{"formula": "SiH2I2 on a (2×1)-O overlayer at threefold hollows on Mo(110), θ_O = 1/2 ML", "case": "0.89 intact molecules per nm²", "xc": "rev-vdW-DF2", "remark": "not checked against measurements; at best metastable, as a reacted form is lower in r2SCAN+rVV10", "energy of adsorption, negative when adsorption is favorable [eV]": -0.78}
{"formula": "TiCl4 adsorbed on the clean IrO2(110) surface", "case": "0.83 intact molecules per nm²", "xc": "r2SCAN+rVV10", "remark": "this method missed its lab check; partly dissociated, with a bond stretched by over 18%; the thin slab distorts; at best metastable, as a reacted form is lower in r2SCAN+rVV10", "energy of adsorption, negative when adsorption is favorable [eV]": -2.19}